DFT results

pyrochlore Cd₂Sb₂O₇
functional: G0W0 from r2SCAN, before the exciton
theoretical G0W0 band gap without excitonic effects: 2.62 eV

Ba2IrO5 (Pnma)
functional: r²SCAN
remark: not an altermagnet
spin polarisation of the current along its most favourable direction: 0.00 %
largest altermagnetic splitting between spin-up and spin-down bands: 0.00 eV
mean altermagnetic band splitting: 0.000 eV

Ta₃Nb₂Ir₁₅ (R3̄m)
functional: derived from the RPA on the volume (on r2SCAN's orbitals)
theoretical density from the RPA equilibrium volume: 20.27 g cm⁻³

V4MnFe3 (P4/mmm), (110) surface
functional: r²SCAN
work function φ: 4.58 eV

RhSbS₃ (Pnma)
functional: HSE06
theoretical minimum direct energy gap: 1.68 eV
theoretical E_gap with SO coupling: 1.13 eV

TeSeO₆ (R3̄)
functional: r2SCAN+rVV10
formation energy from the elements: -0.64 eV/atom

Li₂Mn₂F₇ (P1̄)
functional: r2SCAN+U
bulk modulus B_0: 37 GPa

Th₂TcCo₃ (C2/m), compare: mixture
functional: RPBE
RPBE equilibrium volume: 17.35 Å³/atom
ΔE_f (RPBE): -0.129 eV/atom
RPBE max. site moment: 0.79 Bohr magnetons